{"formula": "BaNiZn₂", "sg": "R3m, rhombohedral", "xc": "DFT-HSE06", "cell volume per atom [Å^3/atom]": 23.2}
{"formula": "Ge₂Se₈SiSn", "sg": "P-4, tetragonal", "xc": "LAK", "remark": "doubtful: it includes the strain energy of another functional's geometry", "formation energy per atom [eV per atom]": -0.34}